monoclinic Ir₂Nb (C2/m) by r2SCAN+rVV10 => density of states within about 0.2 eV of the Fermi energy 0.846 states/eV per atom
cubic FeGaNiTi (F-43m) by PBEsol+SOC (remark: not the ground state) => density of states within about 0.2 eV of the Fermi energy 0.684 states/eV per atom, maximum local spin moment 0.677 μ_B, magnitude of the largest atomic orbital magnetic moment 0.014 μ_B
tetragonal Ni₂Si₂Zr (I4/mmm), (100) biaxial strain, ε = +2% by HSE06 => density of states within about 0.2 eV of the Fermi energy 0.379 states/eV per atom, energy relative to the unstrained structure 10.07 meV per atom, avg. in-plane stress (+ = tension) 5.795 GPa
TaNbSn4 (I422) by HSE06 => density of states within about 0.2 eV of the Fermi energy 0.490 states/eV per atom
cubic AlHfNiPd (F-43m), in the unit cell of HfPdAuAl by LDA => density of states within about 0.2 eV of the Fermi energy 0.693 states/eV per atom, mean Fermi speed 4.174 10⁵ m/s, maximum local spin moment 0.000 μ_B
tetragonal AgMgY₂ (P4/mmm) by HSE06 => density of states within about 0.2 eV of the Fermi energy 0.561 states/eV per atom, mean Fermi speed 5.295 10⁵ m/s
trigonal Mn₆O (P-31m) by LDA => density of states within about 0.2 eV of the Fermi energy 1.135 states/eV per atom
trigonal In₃Pd₂ (P-3m1) by LDA => density of states within about 0.2 eV of the Fermi energy 0.303 states/eV per atom
tetragonal LiPt₂Zr (P4/mmm) by WC => density of states within about 0.2 eV of the Fermi energy 0.347 states/eV per atom, mean Fermi speed 6.012 10⁵ m/s
SiC (P-4m2) by LAK => density of states within about 0.2 eV of the Fermi energy 0.235 states/eV per atom
orthorhombic FeV₆W (Amm2), (001) biaxial strain, ε = +0.5% by SG4 => density of states within about 0.2 eV of the Fermi energy 1.083 states/eV per atom
monoclinic CuNiTiW (Pm) by PBEsol => density of states within about 0.2 eV of the Fermi energy 0.675 states/eV per atom